Calculated properties

With rev-vdW-DF2, we obtain for the TS geometry for migration of atomic nitrogen into Ta(110) (1.6 N atoms per nm², between the lowest-energy surface and subsurface (depth ≤ 2.15 Å) sites) a h_N above the clean-surface top atomic plane of -0.29 angstrom, a closest nitrogen–tantalum contact distance of 1.95 angstrom and a Bader charge on N of -1.53 e.

With rev-vdW-DF2, we obtain for an interstitial nitrogen impurity just beneath the (111) face of rhodium (least tightly bound of 6 adsorbed N per cell (10.6 per nm²), incorporated at its most favorable site 2.15 to 4.3 Å into the slab, with the others kept on the surface) a h_N above the clean-surface top atomic plane of -3.14 angstrom, a closest nitrogen–rhodium contact distance of 1.98 angstrom, a distance from N to its nearest N neighbor in the adlayer of 4.83 angstrom and a Bader charge on N of -0.82 e.